Simulation summary

Formula, System, Method, Remark, Isotropic hyperfine parameter a(⁶⁹Ga) [MHz], Anisotropic part (A∥ − a_iso)/2 of the ⁶⁹Ga hyperfine interaction [MHz]
α-gallium nitride, "Ge–Cd defect pair (Ge_Ga–Cd_Ga), charge +1, spin 1/2, about C1 symmetry, nucleus: Ga with 4 N at 1.92 to 1.97 Å, 1.94 Å from the atom with the most spin", r²SCAN on HSE06 geometries, the isotropic part lacks core polarization; in a test radical the isotropic part was over 25% off the all-electron value, -75.3, 1.51